Computed values

GGA-PBEsol gives IrRh2Zn (space group I-4m2) a Debye temperature from elastic constants of 398.1 K.

GGA-PBEsol gives CsCuTe (space group P63/mmc) a Debye temperature from elastic constants of 188.2 K.

HSE predicts that Ti2GaN (space group R-3m) has a Debye temperature from elastic constants of 620.0 K.

SevenNet-l3i5+D3(BJ) (machine-learned potential) predicts that CsRbLi4BiSb (space group Pmm2) (remark: doubtful: it relaxed to a cell whose proportions differ from the given one's by over 8%) has a Debye temperature from elastic constants of 158.4 K.

HSE predicts that ScPdAg (space group Cmcm) has a Debye temperature from elastic constants of 279.6 K.

GGA-PBEsol gives B2AsSb (space group P-4m2) a Debye temperature from elastic constants of 549.2 K.

GGA-PBEsol predicts that MgScCu (space group I4mm) has a Debye temperature from elastic constants of 386.2 K.

GGA-PBEsol predicts that ZrSSe (space group Pnma) has a Debye temperature from elastic constants of 310.1 K.

vdW-DF-cx predicts that NaLiSe (space group P4/nmm) has a Debye temperature from elastic constants of 320.2 K.

GGA-PBEsol predicts that Sc2SiAl (space group Pmma) has a Debye temperature from elastic constants of 485.0 K.

GGA-PBEsol predicts that Ti3GaB4 (space group Pmmm) has a Debye temperature from elastic constants of 879.1 K.

HSE predicts that KSnBr3 (space group R3c) has a Debye temperature from elastic constants of 86.42 K.

GGA-PBEsol gives PbFCl-type LaSeF (space group P4/nmm) a Debye temperature from elastic constants of 311.6 K.

GGA-PBEsol predicts that PdAu2Ga (space group Fmmm) has a Debye temperature from elastic constants of 187.0 K.

optB88-vdW gives InSbSe4 (space group C2/m) a Debye temperature from elastic constants of 169.9 K.

GGA-PBEsol predicts that ordered Cs0.5Rb0.5YSe2 (space group P-6m2) has a Debye temperature from elastic constants of 231.5 K.

GGA-PBEsol predicts that LiZnBO3 (space group P-1) has a Debye temperature from elastic constants of 447.9 K.

GGA-PBEsol gives Na2MoO2Te2 (space group C2/c) a Debye temperature from elastic constants of 132.3 K.

GGA-PBEsol gives KIrTe2 (space group P63/mmc) a Debye temperature from elastic constants of 196.4 K.

MACE-MPA-0 (machine-learned potential) predicts that Cd3HgSb4As3P (space group R3m) has a Debye temperature from elastic constants of 94.22 K.

GGA-PBEsol gives TiSi3C4 (space group Amm2) a Debye temperature from elastic constants of 859.5 K.

GGA-PBEsol predicts that Cs2La2ZnCdS6 (space group Amm2) has a Debye temperature from elastic constants of 170.8 K.

GGA-PBEsol predicts that Ba3Y4O9 (space group R-3) has a Debye temperature from elastic constants of 386.4 K.

GGA-PBEsol predicts that TaNiGe (space group P-6m2) has a Debye temperature from elastic constants of 363.0 K.